Calculations on LaVAs2Cl2 (Pm) with PBE+D3(BJ) yield a mean electron effective mass of 0.60 electron masses.
Calculations on Pb2HfTiS6 (Pmm2) with DFT (PBEsol) (remark: doubtful) yield a mean electron effective mass of 0.65 electron masses.
With revPBE, we obtain for tetragonal Ba2ZrPbO6 (P4/mmm, no. 123) a mean electron effective mass of 0.19 electron masses.
With DFT (PBEsol), we obtain for a freestanding sheet of HAlO2 (uniaxially strained in-plane by +1.2%, normal to a shortest lattice vector) a mean electron effective mass of 0.66 electron masses.
With rSCAN, we obtain for hexagonal diamond (C) ((0001) biaxial strain, ε = +2%) a mean electron effective mass of 0.38 electron masses. When unstrained C (diamond, Fd-3m) is measured, the electron mass is 0.386 m_e (single crystal, conductivity, time-resolved cyclotron resonance).
Calculations on a freestanding sheet of ZrMo2O8 with DFT-LDA yield a mean electron effective mass of 0.62 electron masses.
Calculations on rhombohedral ScNbCo2Bi2 (R3m, no. 160) with DFT (PBEsol) yield a mean electron effective mass of 0.97 electron masses.
Calculations on LaScB2Se6 (R-3) (on the lattice of LaScB2S6) with r2SCAN meta-GGA yield a mean electron effective mass of 0.83 electron masses.
With DFT (PBE), we obtain for 19H-SiC a mean electron effective mass of 0.40 electron masses. As measured, SiC (α, wurtzite, P63mc) has an electron mass of 0.6 m_e.
With r2SCAN meta-GGA, we obtain for rhombohedral BeHgS2 (R3m, no. 160) a mean electron effective mass of 0.17 electron masses.
With GLLB-SC, we obtain for monoclinic PbSn3O4 (Cm, no. 8) (at 0.5 gigapascals) a mean electron effective mass of 0.33 electron masses.
Calculations on zinc blende AlSb (under biaxial strain of -4.5% in the (001) plane, other dimensions fixed) with DFT-LDA (remark: doubtful: the k-points may have missed a band edge, or a crossing of bands) yield a mean electron effective mass of 0.34 electron masses. Experimentally, unstrained AlSb (F-43m) has an electron mass of 0.3 m_e (approximate).
Calculations on monoclinic ZnCdSSe (Pm, no. 6) (+1% [010] uniaxial strain) with GLLB-SC yield a mean electron effective mass of 0.14 electron masses.
Calculations on monoclinic ordered Sc0.5Al0.5N (Cm, no. 8) (+3% [001] uniaxial strain) with r2SCAN meta-GGA yield a mean electron effective mass of 1.43 electron masses.
With r2SCAN meta-GGA, we obtain for orthorhombic CaCo2O4 (Pnma, no. 62) (-1% [100] uniaxial strain) a mean electron effective mass of 1.83 electron masses.
With DFT (PBEsol), we obtain for rhombohedral Mg3Zn2S3Se2 (R3m, no. 160) a mean electron effective mass of 0.16 electron masses.
With DFT (PBE), we obtain for M'-YTaO4 (P2/c) (at 10 GPa) a mean electron effective mass of 1.70 electron masses.
Calculations on 2H delafossite AuAlO2 ((0001) biaxial strain, ε = +0.5%) with DFT (PBEsol) yield a mean electron effective mass of 0.54 electron masses.
With DFT (PBEsol), we obtain for tetragonal PbTiO3 (P4mm) (+0.8% biaxial strain in the (110) plane) (remark: doubtful) a mean electron effective mass of 0.86 electron masses.
With DFT-LDA, we obtain for trigonal LaGaTe3 (P3m1, no. 156) a mean electron effective mass of 0.84 electron masses.
With DFT (PBE), we obtain for orthorhombic LiAgH2O2 (Pma2, no. 28) (at 6 gigapascals) a mean electron effective mass of 0.62 electron masses.
With optB86b-vdW, we obtain for α-CsSnBr3 ((110) biaxial strain, ε = +1%) (remark: doubtful: the result may have an error that comes from the set-up or the analysis) a mean electron effective mass of 0.14 electron masses.
Calculations on monoclinic Mg2CdZnS4 (Cm, no. 8) with r2SCAN+D4 yield a mean electron effective mass of 0.24 electron masses.
With DFT (PBE), we obtain for monoclinic Sc3AlO6 (Cm, no. 8) a mean electron effective mass of 1.64 electron masses.
Calculations on Ga4Al2P3As3 (P3m1) (+0.5% uniaxial strain along [11-20]) with DFT (PBEsol) yield a mean electron effective mass of 0.12 electron masses.
Calculations on Al2PAs (R3m) with DFT (PBE) yield a mean electron effective mass of 0.32 electron masses.
Calculations on monoclinic Zn4Se2STe (Pm, no. 6) ((010) biaxial strain, ε = -1.5%) with DFT (PBE) yield a mean electron effective mass of 0.12 electron masses.
Calculations on orthorhombic Pb2ScTaO6 (Pmm2, no. 25) with DFT-LDA yield a mean electron effective mass of 1.01 electron masses.
With DFT-LDA, we obtain for monoclinic ordered Ge0.5Si2.5N4 (Pm, no. 6) (under +2.25% shear between [010] and [001]) a mean electron effective mass of 0.51 electron masses.
With DFT (PBEsol), we obtain for rhombohedral ordered MgS0.8Se0.2 (R3m, no. 160) a mean electron effective mass of 0.24 electron masses.
With GFN1-xTB (tight binding), we obtain for hexagonal ordered W0.25Mo0.75S2 (P-6m2, no. 187) (-1.5% [11-20] uniaxial strain) (remark: doubtful) a mean electron effective mass of 0.98 electron masses.
With r2SCAN+rVV10, we obtain for orthorhombic ordered W0.25Mo0.75Se2 (Pmm2, no. 25) ((010) biaxial strain, ε = +1.5%) a mean electron effective mass of 0.70 electron masses.